[PBEsol (partly with r2SCAN force constants) + T-matrix and Boltzmann transport] rhombohedral ZnInGaO4 (space group R3m), Sc-on-Zn substitution (Sc_Zn), ordered approximant, net defect charge +1 e, 1×10²⁶ defects/m³, e-ph scattering omitted (remark: the same calculation in r2SCAN missed its lab check on dopants that give free carriers; the defect's scattering is probably a little low; the real, disordered material conducts heat much less well): c-axis lattice thermal conductivity κ_L at room temperature = 16.3 W m⁻¹ K⁻¹
[r2SCAN] wurtzite AlN (space group P63mc), Hf on Al's site next to Y on Al's site, charge +1, atom: Y with 5 N at 2.15 to 3.03 Å, part of the defect: ground-state q_Bader(Y) = 1.95 e
[binary-encounter-Bethe (BEB) theory on G0W0 levels//ωB97X-D3(BJ)] gaseous Si(nPr)(OMe)2, name: dimethoxo(propyl)silicon (remark: not checked against measurements): total electron ionization cross section at 50 eV = 20.4 Å², total electron ionization cross section at 70 eV = 21.8 Å², total electron ionization cross section at 100 eV = 21.3 Å², total electron ionization cross section at 200 eV = 17.0 Å², total electron ionization cross section at 500 eV = 9.99 Å², total electron ionization cross section at 1000 eV = 6.06 Å²
[r2SCAN on HSE06 geometries] tetragonal HfSiO4 (space group I41/amd), P-on-Si substitution paired with a P-on-Si substitution (P_Si–P_Si), charge +1, spin 1/2, about C1 symmetry, nucleus: Hf with 8 O at 2.10 to 2.37 Å, 3.52 Å from the atom with the most spin (remark: this charge is never the stable one; the isotropic part lacks core polarization): isotropic hyperfine coupling constant of ¹⁷⁷Hf = -8.58 MHz, ¹⁷⁷Hf anisotropic hyperfine parameter b (A∥ = a + 2b) = 0.42 MHz
[LDA] perovskite BaTiO3:Ca,Zr (1 Ca_Ba + 1 Zr_Ti per 8 f.u.), one quasi-random atomic arrangement, vanishing stress tensor, symmetry R3m, pseudo-cubic axes a, b, c from shortest to longest (remark: the same calculation in PBEsol on the r2SCAN+rVV10 structure missed its lab check): a-axis high-frequency permittivity ε_∞ = 5.86, ε^∞_bb = 5.86, optical-frequency dielectric constant for E ∥ c = 5.86
[r2SCAN ΔSCF on r2SCAN+rVV10 geometries] clean (0001)-oriented α-Al2O3 surface, Br atom (bonded to Ti, and to Al of the surface; Br-Ti 2.77 Å, Br-surface Al 2.39 Å; one of 2 alike) of intact adsorbed TiBr4, adsorbed at a surface density of 0.73 × 10¹⁴ per cm² (remark: its lab check passed, but had no case like this; partly dissociated, with a bond stretched by over 18%): Br 3d5/2 core-level binding energy (CLBE, from the surface's pre-adsorption vacuum level, aligned to one measured peak) = 74.35 eV
[r2SCAN] ZnTe (F-43m) with a substitutional nitrogen concentration of 1.1×10²¹ cm⁻³ (6.25% of the tellurium sublattice), periodically arranged neutral impurities, cell dimensions from r2SCAN+rVV10 for the undoped crystal, no spin-orbit interaction (remark: not checked against measurements): VBM position above E_F in the charged, jellium-compensated undoped cell with the same hole count = 0.250 eV
[RPBE on r2SCAN geometries] Ta-site Pt in amorphous Ta75Si25, unweighted average over sites (remark: not checked against measurements; a learned potential made the glass): substitutional defect formation energy (bulk Pt and bulk Ta reservoirs) = -0.99 eV